Within r2SCAN, an O atom (bonded to 1 Ga and 2 Zn; 3.74 Å from the defect) at an O vacancy (charge 0; the missing O was bonded to 1 Ga and 2 Zn; nearest metals Zn at 1.8 Å, Zn at 2.4 Å, Ga at 3.5 Å, Zn at 3.6 Å and Zn at 3.6 Å) in amorphous InGaZnO4 (remark: such values missed their lab check; a learned potential made the glass; it may ionize in a larger cell; includes a lasting rearrangement of the glass) is found to have a quadrupole coupling C_Q of ¹⁷O of -4.01 MHz and a field-gradient asymmetry η of 0.72.